Simulation summary

Si on Hf's site next to Y on Hf's site in HfO2 (Pca21) (charge -1, C1 symmetry, local vibrational mode: the 2nd highest of 3) was studied in HSE06 at r2SCAN's lattice (remark: its lab check passed, but had no case like this; may lie within the host's longitudinal optical band), where its harmonic wavenumber equals 825 cm-1.
The etch step PF3(g) → F (on 2 Ga) + PF2 (on 1 Ga and 1 O), with the surface's Ga-O parted (PF3 breaking its P-F bond) on bare β-Ga2O3(010) slab (cell area 1.37 nm²) was studied in RPBE//r2SCAN+rVV10 (remark: not checked against measurements; the adsorbed state is a chemically bound adduct; the path starts from an adduct; the surface is metastable, as it has a lower form), where its adsorption energy before reaction (negative if bound) equals -0.10 eV.
Within r2SCAN-D4/SMD//B3LYP-D4 with 12 explicit outer waters, the aqueous complexation of [Hf(OH)2(H2O)6]²⁺ by C7H6O3 yielding [Hf(C7H4O3)(H2O)6]²⁺ + 2 H2O (ligand, in any protonation state: salicylate) (remark: not checked against measurements, and ωB97M-V/SMD's mean absolute error on binding constants is 2.5 log units) is found to have a log10 of the equilibrium constant at 25 °C of 8.6.
Within r2SCAN meta-GGA, the vacancy-Si pair (V_In–Si_In) in bixbyite In2O3 (charge -2, C1 symmetry, local vibrational mode: the 4th highest of 4) (remark: its lab check passed, but had no case like this) is found to have an isotope shift of the harmonic wavenumber (³⁰Si in place of ²⁸Si at the defect's Si) of -5.8 cm-1.
An O atom (bonded to 2 Hf at 1.90 to 1.95 Å with an angle of 140°; 2.5 Å from the defect's centre; 2.7 Å into the monoclinic HfO2(001) from the electrode's outer plane) at an O vacancy (1.9 Å into the monoclinic HfO2(001) from the electrode's outer plane) in a stack of monoclinic HfO2(001) between TaN(001) electrodes was studied in PBEsol ΔSCF on r2SCAN geometries (remark: atoms' shifts narrowly missed their lab check; one small model of the interface; the stack has a lower, rebuilt form; atoms move off their sites; the shift's zero is unsure by a few tenths of an eV), where its core-level O 1s binding-energy shift (relative to the mean line 3 to 5.5 Å from the metal in the monoclinic HfO2(001) without the defect) equals -1.04 eV, its initial-state part of the O 1s shift (relative to the mean line 3 to 5.5 Å from the metal in the monoclinic HfO2(001) without the defect) equals -0.84 eV and its final-state (screening) part of the O 1s shift (relative to the mean line 3 to 5.5 Å from the metal in the monoclinic HfO2(001) without the defect) equals -0.20 eV.
Within r2SCAN meta-GGA, Li_i in amorphous Ni55W45 (initially placed in the largest voids and relaxed, averaged over sites) (remark: not checked against measurements; a learned potential made the glass; other atoms move most in some hops; some hops end in hardly any well) is found to have a solution energy at the easiest hop's saddle (against bulk Li) of 2.42 eV.
A Ti dopant on a Ga site (Ti_Ga) in As1 Ga1 (charge 0, spin 1/2, about D2d symmetry, nucleus: Ti with 4 As at 2.51 to 2.52 Å, part of the defect and with the most spin) was studied in DD-PBE0 on HSE06 geometries (remark: not checked against measurements), where its quadrupole coupling eQVzz/h of ⁴⁷Ti equals 33.7 MHz.
Within r2SCAN+rVV10 on rev-vdW-DF2 geometries, an ordered monolayer of the aminosilane C22H49NSi (O-H* + R-SiMe2(NMe2) → O-SiMe2R* + HNMe2, R = octadecyl) on hydroxylated wurtzite ZnO(0001), with 5.6 bridging OH per nm² (remark: not checked against measurements; the polar slab has an unscreened field; a small difference, which magnifies errors) is found to have a reaction energy per added molecule (on going from 2.22 to 2.77 per nm², negative if favourable) of -2.6 eV.
Within LAK on r2SCAN geometries, a Zn atom (bonded to 4 O at 1.89 to 2.03 Å) in amorphous GaZnO_x (Ga/Zn = 1/1) (quenched sample no. 3, free of defects) (remark: such values missed their lab check; a learned potential made the glass; the sign means little, as η is near 1) is found to have a quadrupole coupling C_Q of ⁶⁷Zn of -17.8 MHz.
Within HSE06-D3(BJ)//r2SCAN+rVV10, the reaction O-Si(SiCl3)Cl(OH)* + H2O → O-Si(SiCl3)(OH)2* + HCl (co-reactant's ligand exchange; following O-H* + Si2Cl6 → O-Si(SiCl3)Cl2* + HCl and then O-Si(SiCl3)Cl2* + H2O → O-Si(SiCl3)Cl(OH)* + HCl; the grafted Si is bonded to one O of the surface; SiCl3 = trichlorosilyl) on (101)-oriented alpha-cristobalite SiO2 with a silanol number of 4.9 OH/nm2 (all single silanols) (cell area 1.63 nm²) is found to have a calculated gap of the thin slab with its surface states (before the step) of 6.85 eV, a highest occupied level of the slab (before the step, relative to vacuum) of -8.30 eV, a lowest unoccupied level of the slab (before the step, relative to vacuum) of -1.45 eV, a calculated gap of the thin slab with its surface states (at the transition state) of 5.60 eV, a calculated gap of the thin slab with its surface states (after the step, with any gaseous product gone) of 6.69 eV and a highest occupied level of the slab (after the step, with any gaseous product gone, relative to vacuum) of -8.37 eV.
Within ωB97M-V//ωB97X-D3(BJ), the ligand-exchange pathway from CoCl2 + SiH2I2 to CoClI + SiH2ClI in the gas phase (remark: not checked against measurements) is found to have a reaction enthalpy at 298 K of -28.3 kJ/mol, a Gibbs energy of reaction at 100 °C and 1 bar of -32.4 kJ/mol, a Gibbs energy of reaction at 200 °C and 1 bar of -33.5 kJ/mol, a Gibbs energy of reaction at 300 °C and 1 bar of -34.6 kJ/mol and a Gibbs energy of reaction at 400 °C and 1 bar of -35.7 kJ/mol.
A surface Si atom (bonded to 3 N, and to C of the adsorbate; 0.2 Å below the adsorbate-free surface's top heavy atom) beside intact adsorbed GaEt3 on clean β-Si3N4(0001) slab (at a coverage of 0.67/nm²) was studied in r2SCAN+rVV10 (remark: the surface is metastable, as it has a lower form; partly dissociated, with a bond stretched by over 18%; at best metastable, as a reacted form is lower), where its shortest bond length Si-N equals 1.63 Å, its longest bond length Si-N equals 1.83 Å and its bond length Si-C (to the adsorbate) equals 1.89 Å.
Within DFT (PBEsol), the band of the skeletal bend at CH bonded to two C and N (mixed with the rock of CH3 bonded to C; the 2nd highest in wavenumber of 3 such; one mode per cell) at the reacting site after the step SiH3(NiPr2) → SiH3* + NiPr2* on clean Ru(0001) surface (1.0 nm² surface cell) (remark: not checked against measurements; the product may have lower forms) is found to have an infrared intensity (per cell, field normal to the surface) of 0.0 km/mol.
Within r2SCAN meta-GGA, an O atom (bonded to 2 Ga and 2 Zn; 3.41 Å from the defect) at an O vacancy holding one H (charge +1; as H on metal; the missing O was bonded to 1 In and 3 Zn; nearest metals Zn at 1.9 Å, Zn at 2.3 Å, Zn at 2.5 Å, In at 2.8 Å and Zn at 3.8 Å) in amorphous In-Ga-Zn-O (In:Ga:Zn = 2:1:2) (remark: such values missed their lab check; a learned potential made the glass) is found to have a quadrupole coupling C_Q of ¹⁷O of 3.76 MHz and a field-gradient asymmetry η of 0.74.
Within r2SCAN meta-GGA, Be_B at the perfect screw dislocation in B1 N1 (F-43m) (Burgers vector 1/2⟨110⟩, line along ⟨110⟩, lowest-energy core found, one defect per 10.2 Å of dislocation line) (remark: this method missed its lab check in Si) is found to have a binding energy to the dislocation (positive if they attract, Fermi level 1.66 eV above the valence band) of 0.71 eV and a binding energy to the dislocation (positive if they attract, Fermi level 3.68 eV above the valence band) of 0.71 eV.
Within PBEsol on HSE06 geometries, the Cl-Al pair (Cl_C–Al_Si) in 4H-SiC (4H polytype, charge -1, spin 1/2, on the hexagonal site of C and the quasi-cubic site of Si, about C1 symmetry, nucleus: Si with 4 C at 1.88 to 1.90 Å, 2.65 Å from the atom with the most spin) (remark: rough, as it's sensitive to the k-mesh; the isotropic part lacks core polarization) is found to have an isotropic ²⁹Si hyperfine coupling a of -32.7 MHz and an axial ²⁹Si hyperfine coupling b (A∥ = a + 2b) of -1.48 MHz.